Compound & Space group & Case & Theory & Remark & Result & expt. \\
\hline
AlIn$_{3}$Sc$_{2}$N$_{6}$ & Amm2 & -3% uniaxial strain along [010] & DFT-PBEsol & - & hole effective mass m$_{h}$* harmonically averaged over directions 0.558 m₀; strain energy 8.318 meV/atom; uniaxial stress σ (positive in tension) -7.881 GPa & - \\
ZrGe$_{2}$SiO$_{8}$ & Imm2 & at 4 GPa & rSCAN & - & hole effective mass m$_{h}$* harmonically averaged over directions 1.537 m₀ & - \\
TiO2 & P3221 & - & PBEsol+U & doubtful & hole effective mass m$_{h}$* harmonically averaged over directions 1.732 m₀ & TiO2 (anatase, I41/amd): hole mass = 0.8 m_e \\
InAl3P2As2 & Pmm2 & +3% biaxial strain in the (010) plane, other dimensions held & mBJ & - & hole effective mass m$_{h}$* harmonically averaged over directions 0.314 m₀ & - \\